Re3Be2Si4 (Fddd, #70)
functional: r2SCAN
formation energy: -0.36 eV per atom

Lu4Nb2O11 (P-1, #2)
functional: PBE
formation energy: -3.20 eV per atom

Li2ZrBr4Cl2 (C2/c)
functional: diffusion Monte Carlo on cohesion (with LDA's fixed nodes, against r2SCAN)
correction by diffusion Monte Carlo to the cohesive energy: 0.06 eV per atom

CoTe (P63/mmc, #194)
functional: PBEsol
net magnetic moment: 0.00 μB per atom

Rb2PtS7 (P21/m)
functional: r2SCAN+rVV10
formation energy: -0.53 eV per atom

Cs2NaLuCl6 double perovskite (Fm-3m, #225)
functional: PBE0
theoretical band gap: 7.46 eV

CsCoCl4 (P21/c, #14)
functional: r2SCAN+rVV10
formation energy: -1.43 eV per atom

Rb2LuCl5 (C2/m)
functional: PBE
density: 3.09 g/cm³
energy above competing phases: 7 meV/atom
cohesive energy: 3.79 eV/atom

Sr2Bi2Ti2OF2 (I4/mmm)
functional: r2SCAN
formation energy: -2.36 eV per atom

Tl2CdGeSe4 (I-42m, #121)
functional: r2SCAN+rVV10
formation energy: -0.53 eV per atom

c-Zr3N4 (I-43d, #220), compare: structure
functional: RPBE against the same structure
energy in RPBE above the lower structure in its try's report: 74 meV per atom

Li2MoO4 (I-4, #82)
functional: HSE06
theoretical band gap: 5.81 eV

YP3O9 (Cc, #9)
functional: r2SCAN0
theoretical band gap: 8.84 eV

BiCdWO4(AsO4) (I-4, #82), pair: Bi Cd
functional: a learned potential, in random cells that it relaxed and DFT didn't
ordering energy by a learned potential, in cells that it relaxed and DFT didn't: 4 meV per atom

NbSiSe4Br4 (P-1, #2)
functional: LDA
volume: 27.7 Å³ per atom

K2Zr3H14 (R-3m, #166)
functional: PBE
density: 2.63 g/cm³
energy above competing phases: 111 meV/atom
cohesive energy: 2.94 eV/atom
states at Fermi level: 0.08 per eV per atom

CsLuOF2 (P4/mmm)
functional: HSE06
theoretical band gap: 5.25 eV

CuVF8 (P-1), element: Li
functional: r2SCAN+U
theoretical band gap once filled with Li: 0.96 eV

LaSb3F12 (Cm)
functional: r2SCAN+D3
formation energy: -2.95 eV per atom

BaRu2O6 (P-31m)
functional: r2SCAN
formation energy: -1.67 eV per atom

KSbS2 (C2/c, #15)
functional: PBE
volume: 31.2 Å³ per atom

MgMnN2 (R-3m, #166)
functional: r2SCAN
volume: 9.1 Å³ per atom

YbTe (F-43m, #216)
functional: PBE
theoretical least direct gap: 0.42 eV

Cs2SnI4 (I4/mmm, #139)
functional: DD-r2SCANH with spin-orbit coupling
excess of the least direct gap over the band gap by DD-r2SCANH: 0.00 eV